DFT results

| compound | theory | defect formation energy E_form, taking the atom in crystalline silicon as the reference [eV] | energy difference for the hop (final minus initial) [eV] |
|---|---|---|---|
| Si migration along O-Si⁴⁺-O at the Si(110)/SiO2 interface under -0.1% strain (model A, around site 8, Si-O-Si angles 129° and 153°) | PET-MAD (a learned potential) | 3.81 | -0.309 |
| P jump along Si¹⁺→O→Si⁴⁺ (crossing no. 34, θ(Si–O–Si) = 164°) in SiO2/Si(110) interface structure A strained by +0.7% | PET-MAD (a learned potential) | 2.74 | 0.867 |